DFT-PBEsol predicts that rhombohedral HgBe3S3Se (R3m) has a second-order elastic constant C13 of 46.30 GPa, a second-order elastic constant C33 of 187.8 GPa, a second-order elastic constant C44 of 38.05 GPa, a Poisson's ratio (Hill) of 0.274, an isotropic aggregate VP of 5.263 km/s and a speed of sound (shear waves, polycrystal) of 2.936 km/s.

HISS gives tetragonal VZnAl2 (I-4m2) a second-order elastic constant C13 of 55.40 GPa, a second-order elastic constant C33 of 259.0 GPa, a second-order elastic constant C44 of 93.55 GPa, a Poisson's ratio (Hill) of 0.253, an isotropic aggregate VP of 6.838 km/s and a speed of sound (shear waves, polycrystal) of 3.933 km/s.

AM05 gives LiAgCl2 (P-4m2) a second-order elastic constant C13 of 24.68 GPa, a second-order elastic constant C33 of 29.80 GPa, a second-order elastic constant C44 of 9.72 GPa, a Poisson's ratio (Hill) of 0.396, an isotropic aggregate VP of 3.241 km/s and a speed of sound (shear waves, polycrystal) of 1.347 km/s.

DFT-r2SCAN predicts that trigonal ordered Sc0.5In0.5N (P-3m1) has a second-order elastic constant C13 of 96.91 GPa, a second-order elastic constant C33 of 394.9 GPa, a second-order elastic constant C44 of 111.8 GPa, a Poisson's ratio (Hill) of 0.234, an isotropic aggregate VP of 7.568 km/s and a speed of sound (shear waves, polycrystal) of 4.457 km/s.

DFT-PBEsol predicts that Cd3Zn3S5Se (P3m1) has a second-order elastic constant C13 of 45.47 GPa, a second-order elastic constant C33 of 119.9 GPa, a second-order elastic constant C44 of 19.09 GPa, a Poisson's ratio (Hill) of 0.345, an isotropic aggregate VP of 4.489 km/s and a speed of sound (shear waves, polycrystal) of 2.181 km/s.

DFT-PBEsol predicts that rhombohedral Sr2Sc (R-3m) has a second-order elastic constant C13 of 8.02 GPa, a second-order elastic constant C33 of 44.14 GPa, a second-order elastic constant C44 of 8.54 GPa, a direction-averaged Drude plasma frequency of 2.028 eV, an ωp (basal plane) of 2.038 eV and a bare c-axis plasma frequency ωp,c of 2.009 eV.

DFT-PBEsol predicts that trigonal Mg3Cd2HgS6 (P3m1) has a second-order elastic constant C13 of 43.91 GPa, a second-order elastic constant C33 of 87.45 GPa, a second-order elastic constant C44 of 15.25 GPa, a Poisson's ratio (Hill) of 0.370, an isotropic aggregate VP of 4.513 km/s and a speed of sound (shear waves, polycrystal) of 2.053 km/s.

DFT-PBEsol gives NbNi2Ga (P4/mmm) a second-order elastic constant C13 of 171.3 GPa, a second-order elastic constant C33 of 254.8 GPa, a second-order elastic constant C44 of 124.0 GPa, a direction-averaged Drude plasma frequency of 6.141 eV, an ωp (basal plane) of 6.522 eV and a bare c-axis plasma frequency ωp,c of 5.298 eV.